DFT results

formula	system	method	remark	incorporation energy of the added N relative to N2 at 0 K, uncorrected [eV]
short-circuited TiN(111)/Al0.67Sc0.33N(0001)/TiN(111) capacitor with a wurtzite film and Ti-terminated electrodes	8 cation planes thick, ordered alloy with zigzag chains of the rarer cation, rock-salt TiN strained to fit the film, abrupt single-domain model, polarized from bottom to top, with one added N atom in the layer of cation plane 4 from the bottom, one per 55 Å², neutral cell	RPBE on r2SCAN+rVV10 geometries	not checked against measurements; the electrode is strained by up to 5.6%	3.00